When PtRu<sub>5</sub> (P-62m) is calculated with HSE06, the bulk elastic modulus is 354 GPa.

We ran PBEsol on Cs2Cu2SSe (Amm2) and found that its bulk elastic modulus is 17 GPa.